4H-silicon carbide, defect pair of aluminum incorporated on the silicon sublattice and magnesium incorporated on the silicon sublattice, in its lowest form at each charge
functional: HSE06 hybrid DFT
remark: the pair may not be bound; not checked against measurements
relaxation volume (charge -2, Fermi level at the valence band top): 11.6 Å³
relaxation volume (charge -2, Fermi level at the conduction band bottom): 10.9 Å³
slope of the formation energy with tensile biaxial strain in the (001) plane (charge -2, Fermi level at the valence band top): -258 meV/%
slope of the formation energy with tensile strain under uniaxial stress along [100] (charge -2, Fermi level at the valence band top, minimum over orientations): -126 meV/%
slope of the formation energy with tensile strain under uniaxial stress along [100] (charge -2, Fermi level at the valence band top, maximum over orientations): -90 meV/%

silicon-I, defect pair of substitutional arsenic and substitutional sulfur, in its lowest form at each charge
functional: HSE06 hybrid DFT
relaxation volume (charge +1, Fermi level at the valence band top): 3.5 Å³
relaxation volume (charge +1, Fermi level at the conduction band bottom): 0.6 Å³
slope of the formation energy with tensile biaxial strain in the (001) plane (charge +1, Fermi level at the valence band top): -27 meV/%
slope of the formation energy with tensile strain under uniaxial stress along [110] (charge +1, Fermi level at the valence band top, minimum over orientations): -72 meV/%
slope of the formation energy with tensile strain under uniaxial stress along [110] (charge +1, Fermi level at the valence band top, maximum over orientations): 47 meV/%

α-quartz silica (P3₂21), defect pair of aluminum incorporated on the silicon sublattice and zirconium incorporated on the silicon sublattice, in its lowest form at each charge
functional: r2SCAN meta-GGA
remark: the pair may not be bound; not checked against measurements
relaxation volume (charge -1, Fermi level at the valence band top): 29.7 Å³
relaxation volume (charge -1, Fermi level at the conduction band bottom): 14.8 Å³
slope of the formation energy with tensile biaxial strain in the (001) plane (charge -1, Fermi level at the valence band top): -133 meV/%
slope of the formation energy with tensile strain under uniaxial stress along [100] (charge -1, Fermi level at the valence band top, minimum over orientations): -86 meV/%
slope of the formation energy with tensile strain under uniaxial stress along [100] (charge -1, Fermi level at the valence band top, maximum over orientations): -8 meV/%

cubic gallium arsenide, defect pair of an arsenic antisite on the gallium site and boron incorporated on the gallium sublattice, in its lowest form at each charge
functional: HSE06 hybrid DFT
relaxation volume (charge +1, Fermi level at the valence band top): -14.9 Å³
relaxation volume (charge +1, Fermi level at the conduction band bottom): 3.9 Å³
slope of the formation energy with tensile biaxial strain in the (001) plane (charge +1, Fermi level at the valence band top, minimum over orientations): 56 meV/%
slope of the formation energy with tensile biaxial strain in the (001) plane (charge +1, Fermi level at the valence band top, maximum over orientations): 87 meV/%
slope of the formation energy with tensile strain under uniaxial stress along [110] (charge +1, Fermi level at the valence band top, minimum over orientations): -6 meV/%
slope of the formation energy with tensile strain under uniaxial stress along [110] (charge +1, Fermi level at the valence band top, maximum over orientations): 60 meV/%

sapphire (alumina), defect pair of lanthanum incorporated on the aluminum sublattice and silicon incorporated on the aluminum sublattice, in its lowest form at each charge
functional: DD-r²SCAN
remark: the pair may not be bound; not checked against measurements
relaxation volume (charge +2, Fermi level at the valence band top): 16.2 Å³
relaxation volume (charge +2, Fermi level at the conduction band bottom): 32.3 Å³

baddeleyite-type hafnium oxide, defect pair of scandium incorporated on the hafnium sublattice and yttrium incorporated on the hafnium sublattice, in its lowest form at each charge
functional: HSE06 hybrid DFT
remark: not checked against measurements
relaxation volume (charge 0): 7.6 Å³
slope of the formation energy with tensile biaxial strain in the (001) plane (charge 0): -133 meV/%
slope of the formation energy with tensile strain under uniaxial stress along [100] (charge 0): -75 meV/%

β-gallium oxide (C2/m), defect pair of chlorine incorporated on the oxygen sublattice and zinc incorporated on the gallium sublattice, in its lowest form at each charge
functional: HSE06 hybrid DFT
remark: not checked against measurements
relaxation volume (charge +1, Fermi level at the valence band top): 13.2 Å³
relaxation volume (charge +1, Fermi level at the conduction band bottom): 20.6 Å³

wurtzite GaN (P63mc), Mn on Ga's site next to interstitial H, in its lowest form at each charge
functional: r2SCAN meta-GGA
remark: not checked against measurements
relaxation volume (charge 0): 8.9 Å³
slope of the formation energy with tensile biaxial strain in the (001) plane (charge 0): -164 meV/%
slope of the formation energy with tensile strain under uniaxial stress along [100] (charge 0): -55 meV/%

monoclinic zirconia, defect pair of chlorine incorporated on the oxygen sublattice and lanthanum incorporated on the zirconium sublattice, in its lowest form at each charge
functional: DD-r²SCAN
remark: not checked against measurements
relaxation volume (charge 0): 13.9 Å³
slope of the formation energy with tensile biaxial strain in the (001) plane (charge 0): -471 meV/%
slope of the formation energy with tensile strain under uniaxial stress along [100] (charge 0): -60 meV/%